DFT results

Within AM05, a neutral Al monovacancy (site 2 of 3) in InGaAl3P5 (P1) (relative to the pure elements, supercell of 40 atoms) (remark: doubtful: it includes the strain energy of another functional's geometry) is found to have a formation energy of 5.03 eV.